Computed values

At the hybrid DFT (HSE06) level, Pd2ScY (space group P4/mmm) (remark: doubtful: it includes the strain energy of another functional's geometry) shows an E_f of -1.03 eV per atom.

At the r²SCAN+SOC level, GaSc5Te4 (space group I4/m) shows an electronic DOS in a window of about ±0.4 eV centered on the Fermi energy of 0.498 states/eV per atom.

According to DFT (r2SCAN), the ScRbS2(11-20) surface (space group R-3m) (t_film = 5.7 Å) has an electron affinity χ of 2.52 eV.

According to DFT (PBEsol), the Nb3TiCN3(11-20) surface (space group R3m) (t_film = 7.7 Å) has a ⟨dNN⟩ of 2.050 Å, a height difference between the highest and lowest nuclei in the film of 6.491 Å and a minimum nearest-neighbour distance of 1.937 Å.

At the DFT (PBEsol) level, RuCa2Si2 (space group C2/m) shows a lowest zone-centre optic mode frequency (negative when imaginary) of 110.1 cm^-1.

At the hybrid DFT (HSE06) level, the ordered PbS0.75Se0.25(100) surface (space group Pmmn) (t_film = 10.5 Å) shows an ionization potential (IP) of 4.53 eV.

According to MACE-MPA-0 (machine-learned potential), W3FeB4 (space group Pc) has a volume per atom of 10.0 Å3/atom.

At the optPBE-vdW level, the Cu3Ag7(110) surface (space group P4mm) (t_film = 6.0 Å) shows a work function φ of 4.63 eV.

At the rVV10 level, ordered Zr0.2Ti0.8S2 (space group P-3m1) (remark: doubtful: the average over energy may be far from the value at the Fermi level itself, and can even change the other way) shows an electronic DOS in a window of about ±0.4 eV centered on the Fermi energy of 0.248 states/eV per atom.

According to DFT (PBEsol), a (100) film of VZnAgO4 (ca. 8 Å thick) has an electron affinity χ of 4.83 eV.

According to PET-OMAD-S (machine-learned potential), the In2S2Se(001) surface (space group C2/c) (t_film = 8.9 Å) has an E_surf of 0.03 J/m2.

At the hybrid DFT (HSE06) level, NiRhZrMg (space group F-43m) shows an electronic DOS in a window of about ±0.4 eV centered on the Fermi energy of 0.536 states/eV per atom.